Calculated properties

At the HSE06 level, KLaOsO6 (P312) shows a computed E_g (direct) of 2.59 eV.
At the HSE06 level, Tl5Nb2S4Br9 (Immm) shows a computed E_g (direct) of 2.71 eV.
According to r2SCAN, VS (Cmcm) has a computed E_g (direct) of 1.35 eV.
According to HSE06, CaCo2O4 (Pm) has a computed E_g (direct) of 4.09 eV.